Computed values

The point defect Si_Al (next to 1 Cu and 3 Ru) in Ru-Cu-Al compound RuCuAl4 (space group R-3m) (on 1 of 16 sublattice sites) was studied in PBEsol (remark: doubtful: the average over energy may be far from the value at the Fermi level itself, and can even change the other way), where its electronic density of states near the Fermi level (within about 0.4 eV) equals 0.376 states/eV per atom.
AgAl (space group R-3m) was studied in LDA, where its electronic density of states near the Fermi level (within about 0.4 eV) equals 0.335 states/eV per atom.